DFT results

Compound	Symmetry	System	Theory	Remark	Result
NiO4Pr2	P4_2/ncm	-	r2SCAN+U	-	Pr root mean square displacement (1D RMSD) at 0 K 0.033 Å; Ni root mean square displacement (1D RMSD) at 0 K 0.038 Å; O root mean square displacement (1D RMSD) at 0 K 0.059 Å
AlMnSi	I4mm	valence-band holes	r2SCAN+SOC	The undoped crystal's own electrons and holes change the coefficient by 10 μV/K or more up to 10¹⁸ per cm³ at 600 K and up to 10¹⁹ at 900 K, and the second set's often at heavier doping and lower temperature too. Those values, of which some even have their sign reversed, hang on the gap, and on giving electrons and holes the same relaxation time. HSE06 gives these bands a gap of 2.00 eV	Seebeck coefficient at 900 K and a carrier concentration of 1e+18 cm⁻³ -43 uV/K; Seebeck coefficient at 900 K and a carrier concentration of 1e+19 cm⁻³ 355 uV/K; Seebeck coefficient at 900 K and a carrier concentration of 1e+20 cm⁻³ 384 uV/K; Seebeck coefficient at 900 K and a carrier concentration of 1e+21 cm⁻³ 206 uV/K
Mg2MnO6Sn	R3	-	r2SCAN+U	-	rms vibrational amplitude of magnesium in the c direction at 298 K 0.072 Å; 298 K rms displacement ⟨u_⊥c²⟩^(1/2) of magnesium atoms 0.066 Å; rms vibrational amplitude of manganese in the c direction at 298 K 0.052 Å; 298 K rms displacement ⟨u_⊥c²⟩^(1/2) of manganese atoms 0.050 Å; rms vibrational amplitude of tin in the c direction at 298 K 0.054 Å; 298 K rms displacement ⟨u_⊥c²⟩^(1/2) of tin atoms 0.052 Å
In3SbS6	P21/m	-	r2SCAN+rVV10	-	K 31 GPa
AlMnO8W2	Pc	-	r2SCAN+U and HSE06	signs depend on the cell's orientation	piezoelectric strain coefficient d31 1.2 pC/N; piezoelectric strain coefficient d32 -0.2 pC/N; piezoelectric strain coefficient d33 0.5 pC/N; piezoelectric strain coefficient d35 -0.2 pC/N
Mo2SSe3	P3m1	-	r2SCAN and r2SCAN+rVV10	-	electronic part of the relative permittivity (ε_el) 12.7; ionic dielectric constant ε_ion 0.27; real part of the refractive index 3.56; refractive index anisotropy (Δn) 1.408; reflectance R (hν < E_g) 0.315; α_el 22.8 Å³ per formula unit
Ba5Nb2O10	Cmc2_1	-	r²SCAN	has imaginary modes	electronic part of the relative permittivity (ε_el) 4.06; real part of the refractive index 2.02; refractive index anisotropy (Δn) 0.062; reflectance R (hν < E_g) 0.113; α_el 35.2 Å³ per formula unit; highest polar longitudinal optical phonon frequency 790 1/cm
ordered CdTe0.2S0.8	I-4m2	-	r2SCAN+SOC	The undoped crystal's own electrons and holes change the coefficient by 10 μV/K or more up to 10¹⁸ per cm³ at 900 K, and the second set's often at heavier doping and lower temperature too. Those values hang on the gap, and on giving electrons and holes the same relaxation time. r2SCAN usually makes a gap too narrow. HSE06 gives these bands a gap of 1.21 eV	intrinsic carrier concentration at 600 K 8.8e+15 cm⁻³; intrinsic carrier concentration at 900 K 2.5e+17 cm⁻³